Computed values

Al2Mg3Pd4 (#164) / DFT (r2SCAN) / width of hyperbolic range 0.00 eV / mean interband ε2 from 800 to 2500 nm 15
Ni2ScSi2 (#139) / DFT (r2SCAN) / width of hyperbolic range 0.00 eV / mean interband ε2 from 800 to 2500 nm 30
Mo4Pt2Rh3 (#12) / DFT (r2SCAN) / width of hyperbolic range 0.00 eV / mean interband ε2 from 800 to 2500 nm 74
Al8PdRh2 (#2) / DFT (r2SCAN) / width of hyperbolic range 0.00 eV / mean interband ε2 from 800 to 2500 nm 34
AlFePt2 (#59) / DFT (r2SCAN) / width of hyperbolic range 0.00 eV / mean interband ε2 from 800 to 2500 nm 39
ZrPtZn11 (C2/m) / DFT (r2SCAN) / width of hyperbolic range 0.00 eV / mean interband ε2 from 800 to 2500 nm 47
FeMn (#74) / DFT (r2SCAN) / width of hyperbolic range 0.00 eV / mean interband ε2 from 800 to 2500 nm 33
AgBaMg (#62) / DFT (r2SCAN) / width of hyperbolic range 0.00 eV / mean interband ε2 from 800 to 2500 nm 36
SbAs2P (P4mm) / DFT (r2SCAN) / width of hyperbolic range 0.69 eV / mean interband ε2 from 800 to 2500 nm 127
GaNi5Zn4 (#123) / DFT (r2SCAN) / width of hyperbolic range 0.00 eV / mean interband ε2 from 800 to 2500 nm 21
AgAl3 (#13) / DFT (r2SCAN) / width of hyperbolic range 0.00 eV / mean interband ε2 from 800 to 2500 nm 63
Cu4GaLa2Zn3 (#115) / DFT (r2SCAN) / width of hyperbolic range 0.00 eV / mean interband ε2 from 800 to 2500 nm 52
Al5IrLaNi (#44) / DFT (r2SCAN) / width of hyperbolic range 0.00 eV / mean interband ε2 from 800 to 2500 nm 34
LaPtZn (P-62m) / DFT (r2SCAN) / width of hyperbolic range 0.00 eV / mean interband ε2 from 800 to 2500 nm 40
Ag3La (#59) / DFT (r2SCAN) / width of hyperbolic range 0.00 eV / mean interband ε2 from 800 to 2500 nm 42
Mo4V4W3 (#139) / DFT (r2SCAN) / width of hyperbolic range 0.00 eV / mean interband ε2 from 800 to 2500 nm 43
AgAu4Ga3Y2 (#115) / DFT (r2SCAN) / width of hyperbolic range 0.00 eV / mean interband ε2 from 800 to 2500 nm 36
Be5PdRh4 (#123) / DFT (r2SCAN) / width of hyperbolic range 0.00 eV / mean interband ε2 from 800 to 2500 nm 24
LaPd4Si4Y (#123) / DFT (r2SCAN) / width of hyperbolic range 0.00 eV / mean interband ε2 from 800 to 2500 nm 28
MoNi12Ge3 (P4/mmm) / DFT (r2SCAN) / width of hyperbolic range 0.00 eV / mean interband ε2 from 800 to 2500 nm 55
D022 Ni3Ta (#139) / DFT (r2SCAN) / width of hyperbolic range 0.00 eV / mean interband ε2 from 800 to 2500 nm 18
TaNi6In (P4/mmm) / DFT (r2SCAN) / width of hyperbolic range 0.00 eV / mean interband ε2 from 800 to 2500 nm 51
AgAlGa (#107) / DFT (r2SCAN) / width of hyperbolic range 0.00 eV / mean interband ε2 from 800 to 2500 nm 48
Ca8GaPt2 (#12) / DFT (r2SCAN) / width of hyperbolic range 0.00 eV / mean interband ε2 from 800 to 2500 nm 32
Bi2Cu2InO4S2 (I4/mmm) / r2SCAN+rVV10 / width of hyperbolic range 0.52 eV / mean interband ε2 from 800 to 2500 nm 1.2
La2Mg6Sn3 (#189) / DFT (r2SCAN) / width of hyperbolic range 0.00 eV / mean interband ε2 from 800 to 2500 nm 25
Ac2BrNi2 (#166) / r2SCAN+rVV10 / width of hyperbolic range 0.00 eV / mean interband ε2 from 800 to 2500 nm 20
Au3In4Sr (#123) / DFT (r2SCAN) / width of hyperbolic range 0.00 eV / mean interband ε2 from 800 to 2500 nm 37
Ca2PPd3 (#166) / DFT (r2SCAN) / width of hyperbolic range 0.00 eV / mean interband ε2 from 800 to 2500 nm 36
LaNi2Zn5 (#71) / DFT (r2SCAN) / width of hyperbolic range 0.00 eV / mean interband ε2 from 800 to 2500 nm 53
LaNiPdY (#38) / DFT (r2SCAN) / width of hyperbolic range 0.00 eV / mean interband ε2 from 800 to 2500 nm 28
AgIn11Sr (#12) / DFT (r2SCAN) / width of hyperbolic range 0.00 eV / mean interband ε2 from 800 to 2500 nm 94